Computed values

- monoclinic ordered ScTa₀.₅Nb₀.₅O₄ [P2], Hf_Sc (site 1 of 2), 1/4 substitution: PBE net μ_spin per cell 1 μB, highest spin moment of any atom 0.309 μB
- monoclinic KSbSe₂ [P2/c], Bi_Se (site 2 of 2), 1/16 substitution: LDA net μ_spin per cell 1 μB, highest spin moment of any atom 0.737 μB
- Cd4Se3S [P-43m], neutral Cd vacancy, 32-atom cell: PBE (remark: doubtful: the moment doesn't fit the electron count, so bands are partly filled on this k-mesh) net μ_spin per cell 0.886 μB, highest spin moment of any atom 0.103 μB
- monoclinic Al₂InN₃ [Cm], C_N (site 2 of 6), 1/18 substitution: PBE0+D3(BJ) net μ_spin per cell 1 μB, highest spin moment of any atom 0.355 μB